r²SCAN predicts that Ti2Ta2Pt4Al5Cu3 in Fmm2 has a D(E) averaged from about 0.4 eV below to about 0.4 eV above EF of 0.584 states/eV per atom. HSE12s predicts that δ′-Ti2N in I41/amd has a D(E) averaged from about 0.4 eV below to about 0.4 eV above EF of 0.334 states/eV per atom. vdW-DF-cx predicts that the Sr-Rh-Cu compound Sr₃Rh₂Cu in R3̄c, rhombohedral has a D(E) averaged from about 0.4 eV below to about 0.4 eV above EF of 0.635 states/eV per atom. r²SCAN gives a Se-for-P substitution in B8 AlP (1 out of 18) (remark: doubtful) a D(E) averaged from about 0.4 eV below to about 0.4 eV above EF of 0.059 states/eV per atom. HSE gives the (0001) surface plane of titanium bismuth nitride Ti₆Bi₂N in P3̄m1, trigonal (4.8 Å thick film) a work function Φ of 3.9 eV. MS1 predicts that the Y-Rh-Zn compound Y₃RhZn₂ in P4/mmm, tetragonal has a D(E) averaged from about 0.4 eV below to about 0.4 eV above EF of 0.661 states/eV per atom. GGA-PBEsol predicts that a Si-for-Al substitution (site 5 of 6) in Al₃N₂P in Cm, monoclinic (1 out of 36) (remark: doubtful: the cell isn't fully relaxed) has a ΔE_sub of 0.8 eV. PET-OMat-S (machine-learned potential) predicts that the (100) surface of ThAu2Si2 in I4/mmm (4.3 Å film) has an E_surf of 1.1 J m⁻². HSE predicts that the neutral Sc vacancy in calcium scandium copper germanide CaScCu₂Ge₂ in P3̄m1, trigonal (24-atom supercell) has a D(E) averaged from about 0.4 eV below to about 0.4 eV above EF of 0.273 states/eV per atom. r2SCAN+D3(BJ) gives the (1 1 0) surface plane of strontium tantalum oxide Sr₂Ta₂O₇ in C2/m, monoclinic (16.7 Å thick film) an E_surf of 0.7 J m⁻². r²SCAN predicts that CsCdBr₂Cl in P4/mmm, tetragonal has a theoretical bandgap energy of 1.6 eV. r²SCAN predicts that a P-for-O substitution (next to 2 Al and 2 Mg) in CaTi2O4-type MgAl₂O₄ (1 out of 40) has a theoretical energy gap between occupied and unoccupied states of 1.696 eV. HSE predicts that the (0 1 0) surface plane of manganese cobalt boride MnCoB₂ in Pmc2₁, orthorhombic (4.0 Å thick film) (remark: doubtful: it includes the strain energy of another functional's geometry) has an E_surf of 1.7 J m⁻². PET-OMat-S (machine-learned potential) predicts that the neutral Al vacancy (2-fold site) in Co-Al compound CoAl₅ in I4/mcm, tetragonal (24-atom cell, Co-rich growth conditions) has an E_form of 1.4 eV. GGA-PBEsol predicts that a Cd-for-Al substitution in Ru-Cu-Al compound RuCuAl₂ in Fm3̄m, cubic (1 out of 16) has a D(E) averaged from about 0.4 eV below to about 0.4 eV above EF of 0.427 states/eV per atom. HSE predicts that an O-for-F substitution in KFeFCl₂ in P4/mmm, tetragonal (1 out of 6) has a theoretical energy gap between occupied and unoccupied states of 1.361 eV, a net μ_spin per cell of 1 Bohr magnetons and a maximum atom-resolved spin moment of 3.786 Bohr magnetons. HSE gives neutral O in an interstitial position in Ta₄Al₂CN in P3̄m1, trigonal (32-atom supercell, elemental reference states) (remark: doubtful: it includes the strain energy of another functional's geometry) an E_form of -2.1 eV. AM05 predicts that SnAgAuInBi in P3m1, trigonal has a theoretical bandgap energy of 0.0 eV. HSE gives the (0 1 0) surface plane of rubidium silver niobium sulfide Rb₂AgNbS₄ in Fddd, orthorhombic (10.1 Å thick film) a theoretical bandgap energy of 2.3 eV. r²SCAN predicts that a Cu-for-Fe substitution in W-Fe-Co compound WFeCo₂ in P4/mmm, tetragonal (1 out of 8) has a lattice constant a of 3.548 Å, a unit cell dimension c of 3.602 Å, a ⟨dNN⟩ (dopant site, 12-fold coordination) of 2.546 Å and a change in cell volume per atom of 0.434 %. GGA-PBEsol predicts that the neutral Sr vacancy in strontium niobium oxide SrNbO₃ in R3̄c, rhombohedral (40-atom supercell, elemental reference states) (remark: doubtful) has an E_form of 2.0 eV. r2SCAN+SOC predicts that the W-Pd compound WPd₁₂ in Im3̄, cubic has a D(E) averaged from about 0.4 eV below to about 0.4 eV above EF of 1.053 states/eV per atom. GGA-PBEsol gives the (001) surface of MnCo4Ge6 in I-42m (12.8 Å film) an E_surf of 1.7 J m⁻². HSE gives the (112̄0) surface plane of zinc oxide ZnO in R3m, rhombohedral (4.8 Å thick film) a mean nearest-neighbor separation of 1.894 Å, a slab thickness between the outermost nuclei of 3.218 Å and a minimum atomic pair distance r_min of 1.853 Å.